Calculated properties

Within GGA-PBEsol, Ti3Mo2 in I4/mmm is found to have a Drude plasma energy (mean over directions) of 5.569 eV, a Drude plasma energy (in the basal plane) of 5.877 eV, a Drude plasma energy (along c) of 4.893 eV, a resistivity times mean free path, ρλ (mean over directions) of 5.749 10⁻¹⁶ Ω m², a resistivity times mean free path, ρλ (in the basal plane) of 4.913 10⁻¹⁶ Ω m² and a resistivity times mean free path, ρλ (along c) of 8.716 10⁻¹⁶ Ω m².
Within r²SCAN, NbV2Au3 in No. 123 is found to have a Drude plasma energy (mean over directions) of 5.655 eV, a Drude plasma energy (in the basal plane) of 6.277 eV, a Drude plasma energy (along c) of 4.139 eV, a resistivity times mean free path, ρλ (mean over directions) of 7.921 10⁻¹⁶ Ω m², a resistivity times mean free path, ρλ (in the basal plane) of 6.176 10⁻¹⁶ Ω m² and a resistivity times mean free path, ρλ (along c) of 18.22 10⁻¹⁶ Ω m².
Within GGA-PBEsol, ZrTaGa in No. 129 is found to have a Drude plasma energy (mean over directions) of 4.569 eV, a Drude plasma energy (in the basal plane) of 5.060 eV, a Drude plasma energy (along c) of 3.381 eV, a resistivity times mean free path, ρλ (mean over directions) of 11.09 10⁻¹⁶ Ω m², a resistivity times mean free path, ρλ (in the basal plane) of 9.231 10⁻¹⁶ Ω m² and a resistivity times mean free path, ρλ (along c) of 18.54 10⁻¹⁶ Ω m².
Within GGA-PBEsol, TaAgCo2 in No. 123 (remark: doubtful: two programs disagree under PBEsol) is found to have a Drude plasma energy (mean over directions) of 2.202 eV and a Drude plasma energy (in the basal plane) of 2.061 eV.